amorphous In-Ga-Zn oxide (In:Ga:Zn = 1:4:1), O atom (bonded to 3 Ga; 2.90 Å from the defect) at an O vacancy (charge 0; the missing O was bonded to 3 Ga; nearest metals Ga at 1.5 Å, Ga at 1.7 Å, Ga at 2.5 Å, Ga at 3.3 Å and Ga at 3.5 Å)
functional: LAK on r²SCAN geometries
remark: such values missed their lab check; a learned potential made the glass
¹⁷O C_Q: 4.25 MHz

Ga-Zn-O in the amorphous phase (Ga:Zn at. ratio 5:1), O atom (bonded to 3 Ga; 2.19 Å from the defect) at an O vacancy (charge +2; the missing O was bonded to 2 Ga and 1 Zn; nearest metals Zn at 2.2 Å, Ga at 2.4 Å, Ga at 2.9 Å, Zn at 3.3 Å and Ga at 3.3 Å)
functional: LAK on r²SCAN geometries
remark: such values missed their lab check; a learned potential made the glass; includes a lasting rearrangement of the glass
¹⁷O C_Q: 3.82 MHz

amorphous In-Zn oxide (In:Zn = 5:1), O atom (bonded to 3 In and 1 Zn; 2.43 Å from the defect) at an O vacancy holding two H (charge +2; as one H on metal and a hydroxyl; the missing O was bonded to 3 In; nearest metals In at 2.0 Å, In at 2.3 Å, In at 2.7 Å, Zn at 2.8 Å and In at 3.5 Å)
functional: LAK on r²SCAN geometries
remark: such values missed their lab check; a learned potential made the glass
¹⁷O C_Q: 2.52 MHz

In-Ga-O in the amorphous phase (In:Ga at. ratio 1:5), O atom (bonded to 4 Ga; 3.01 Å from the defect) at interstitial H (charge +1; as a hydroxyl; nearest metals Ga at 2.4 Å, Ga at 2.5 Å, Ga at 2.9 Å, In at 3.0 Å and Ga at 3.1 Å)
functional: r2SCAN
remark: such values missed their lab check; a learned potential made the glass; includes a lasting rearrangement of the glass; the sign means little, as η is near 1
¹⁷O C_Q: -2.87 MHz
electric-field-gradient (EFG) asymmetry η: 0.94

Ga-Zn-O in the amorphous phase (Ga:Zn at. ratio 2:1), O atom (bonded to 3 Ga; 3.29 Å from the defect) at an O vacancy (charge 0; the missing O was bonded to 2 Ga and 1 Zn; nearest metals Ga at 1.4 Å, Zn at 1.7 Å, Ga at 1.8 Å, Zn at 3.3 Å and Ga at 3.5 Å)
functional: HSE06 on r²SCAN geometries
remark: such values missed their lab check; a learned potential made the glass
¹⁷O C_Q: 5.25 MHz

a-InGaZnO4 (cooling rate 3 K/ps), O atom (bonded to 1 In, 1 Ga and 1 Zn; 2.58 Å from the defect) at interstitial H (charge -1; as a hydroxyl; nearest metals Ga at 2.3 Å, Zn at 2.4 Å, Zn at 2.5 Å, Zn at 2.6 Å and In at 2.6 Å)
functional: LAK on r²SCAN geometries
remark: such values missed their lab check; a learned potential made the glass; it may ionize in a larger cell; metals trap two of the electrons, and in HSE06 such forms are almost never as stable as charge +1
¹⁷O C_Q: 4.80 MHz

In-Zn-O in the amorphous phase (In:Zn at. ratio 1:3), O atom (neighbours Zn at 1.91 Å (which has 4 O), Zn at 2.02 Å (5 O), In at 2.07 Å (3 O); 3.0 Å from the defect) at an O vacancy holding one H (charge -1; as H on metal; the missing O was bonded to 3 In and 1 Zn; nearest metals Zn at 1.8 Å, In at 1.9 Å, Zn at 2.0 Å, In at 2.8 Å and In at 3.7 Å)
functional: HSE06 on r²SCAN geometries
remark: such values missed their lab check; a learned potential made the glass; it may ionize in a larger cell; metals trap two of the electrons, and in HSE06 such forms are almost never as stable as charge +1; includes a lasting rearrangement of the glass
¹⁷O C_Q: 5.86 MHz
electric-field-gradient (EFG) asymmetry η: 0.32

amorphous indium gallium zinc oxide with an atomic ratio of In:Ga:Zn = 4:1:1, O atom (bonded to 4 In; 3.53 Å from the defect) at an O vacancy holding one H (charge +1; as H on metal; the missing O was bonded to 4 In; nearest metals In at 2.1 Å, In at 2.2 Å, In at 2.3 Å, In at 2.8 Å and In at 3.8 Å)
functional: LAK on r²SCAN geometries
remark: such values missed their lab check; a learned potential made the glass
¹⁷O C_Q: -2.81 MHz

amorphous indium gallium zinc oxide with an atomic ratio of In:Ga:Zn = 3:2:1, O atom (bonded to 2 In and 1 Ga at 1.84 to 2.22 Å), non-defective cell, melt-quench realization 6
functional: HSE06 on r²SCAN geometries
remark: such values missed their lab check; a learned potential made the glass
¹⁷O C_Q: 5.75 MHz

amorphous indium gallium zinc oxide with an atomic ratio of In:Ga:Zn = 2:1:3, O atom (bonded to 1 In, 1 Ga and 2 Zn; to 1 Ga and 2 Zn without the defect; 2.92 Å from the defect) at an O vacancy (charge +2; the missing O was bonded to 1 Ga and 2 Zn; nearest metals Zn at 2.0 Å, Ga at 2.4 Å, Zn at 2.7 Å, Zn at 2.8 Å and Ga at 3.3 Å)
functional: r2SCAN
remark: such values missed their lab check; a learned potential made the glass; includes a lasting rearrangement of the glass
¹⁷O C_Q: -2.19 MHz
electric-field-gradient (EFG) asymmetry η: 0.51

amorphous indium gallium zinc oxide with an atomic ratio of In:Ga:Zn = 1:3:6, O atom (bonded to 4 Zn; 2.89 Å from the defect) at an O vacancy with one H 3.6 Å away (charge -1; as H on metal; the missing O was bonded to 4 Zn; the metals nearest to the vacant site are Zn at 1.6 Å, In at 1.6 Å, Zn at 1.9 Å, Zn at 3.3 Å and Zn at 3.5 Å)
functional: r2SCAN
remark: such values missed their lab check; a learned potential made the glass; metals trap two of the electrons, and in HSE06 such forms are almost never as stable as charge +1
¹⁷O C_Q: 2.25 MHz
electric-field-gradient (EFG) asymmetry η: 0.74

In-Ga-O in the amorphous phase (In:Ga at. ratio 1:1), O atom (bonded to 2 In and 1 Ga; to 3 Ga without the defect; 2.49 Å from the defect) at an O vacancy with one H 2.1 Å away (charge -1; as H on metal; the missing O was bonded to 3 Ga; the metals nearest to the vacant site are Ga at 1.7 Å, In at 1.7 Å, Ga at 2.7 Å, Ga at 3.3 Å and Ga at 3.4 Å)
functional: LAK on r²SCAN geometries
remark: such values missed their lab check; a learned potential made the glass; metals trap two of the electrons, and in HSE06 such forms are almost never as stable as charge +1; includes a lasting rearrangement of the glass
¹⁷O C_Q: -4.04 MHz

amorphous indium gallium zinc oxide with an atomic ratio of In:Ga:Zn = 5:1:6, O atom (bonded to 1 In and 3 Zn; 3.00 Å from the defect) at an O vacancy (charge 0; the missing O was bonded to 4 Zn; nearest metals Zn at 1.5 Å, Zn at 1.6 Å, Zn at 1.7 Å, Zn at 2.9 Å and Zn at 3.2 Å)
functional: r2SCAN
remark: such values missed their lab check; a learned potential made the glass
¹⁷O C_Q: -1.76 MHz
electric-field-gradient (EFG) asymmetry η: 0.54

amorphous indium gallium zinc oxide with an atomic ratio of In:Ga:Zn = 3:1:2, O atom (bonded to 2 In and 2 Ga; 3.27 Å from the defect) at an O vacancy (charge +2; the missing O was bonded to 1 In, 2 Ga and 1 Zn; nearest metals Zn at 2.2 Å, Ga at 2.3 Å, Ga at 2.4 Å, In at 2.5 Å and Zn at 3.4 Å)
functional: HSE06 on r²SCAN geometries
remark: such values missed their lab check; a learned potential made the glass
¹⁷O C_Q: 3.22 MHz

Ga-Zn-O in the amorphous phase (Ga:Zn at. ratio 1:2), O atom (bonded to 4 Zn; 3.63 Å from the defect) at an O vacancy (charge +2; the missing O was bonded to 1 Ga and 3 Zn; nearest metals Zn at 2.5 Å, Zn at 2.7 Å, Zn at 2.8 Å, Zn at 2.9 Å and Ga at 3.0 Å)
functional: LAK on r²SCAN geometries
remark: such values missed their lab check; a learned potential made the glass; includes a lasting rearrangement of the glass
¹⁷O C_Q: 1.54 MHz

Ga-Zn-O in the amorphous phase (Ga:Zn at. ratio 1:5), O atom (bonded to 1 Ga and 2 Zn; to 1 Ga and 3 Zn without the defect; 3.60 Å from the defect) at interstitial H (charge +1; as a hydroxyl; nearest metals Zn at 2.4 Å, Zn at 2.5 Å, Zn at 2.5 Å, Zn at 2.6 Å and Zn at 2.8 Å)
functional: LAK on r²SCAN geometries
remark: such values missed their lab check; a learned potential made the glass; includes a lasting rearrangement of the glass
¹⁷O C_Q: 3.70 MHz